Simulation summary

Task: estimate the rev-vdW-DF2 result for monoclinic Pt2SSe2Te (space group P21, monoclinic).
Answer: calculated smallest valence-to-conduction band gap at the same k-point 1.140 eV

Q: What does HSE06 give for the (0001) facet of hexagonal tin germanide (SnGe) (space group P63/mmc, hexagonal) (H-terminated 21.2 Å slab)?
A: The calculated smallest valence-to-conduction band gap at the same k-point is 0.322 eV.

Q: What does HSE12s give for Mo3S3SeTe2 (space group Cm)?
A: The calculated smallest valence-to-conduction band gap at the same k-point is 1.380 eV and the harmonic mean of the directional hole effective masses is 0.941 m_0.

Q: What does evGW0@r2SCAN give for a 2D form of monoclinic HgTeSe2 (space group C2/m, monoclinic) (1-layer slab)?
A: The calculated smallest valence-to-conduction band gap at the same k-point is 3.388 eV.

Q: What does HSE06 give for the (010) surface of InGa4As4Sb (space group Imm2) (8.3 Å film)?
A: The calculated smallest valence-to-conduction band gap at the same k-point is 1.329 eV.

Task: estimate the HSE06 result for the (100) surface of NaBeP (space group P4/nmm) (7.5 Å film).
Answer: calculated smallest valence-to-conduction band gap at the same k-point 1.841 eV

Task: estimate the HSE06 result for hexagonal Li2Ba2SbBi (space group P-6m2, hexagonal).
Answer: calculated smallest valence-to-conduction band gap at the same k-point 1.307 eV and harmonic mean of the directional hole effective masses 0.215 m_0

Task: estimate the HSEsol+SOC result for the (100) facet of monoclinic calcium titanium tungsten oxide (CaTi2WO8) (space group C2/m, monoclinic) (film thickness 10.5 Å).
Answer: calculated smallest valence-to-conduction band gap at the same k-point 3.321 eV

Task: estimate the HISS result for the (001) facet of cubic IrPTe (space group P213, cubic) (film thickness 15.1 Å).
Answer: calculated smallest valence-to-conduction band gap at the same k-point 1.216 eV

Q: What does HSE06+D3(BJ) give for a sheet of W2Mo3S6Se4 (space group Cm) (2 layers)?
A: The calculated smallest valence-to-conduction band gap at the same k-point is 2.001 eV and the harmonic mean of the directional hole effective masses is 1.029 m_0.

Task: estimate the GW (G₀W₀@PBEsol) result for a 2D form of tetragonal LiO2Cl (space group P42/ncm, tetragonal) (layer count 3) (remark: doubtful).
Answer: calculated smallest valence-to-conduction band gap at the same k-point 6.317 eV

Q: What does HSE06 give for tetragonal lithium niobium tungsten oxide (LiNbWO6) (space group P-421m, tetragonal)?
A: The calculated smallest valence-to-conduction band gap at the same k-point is 3.952 eV.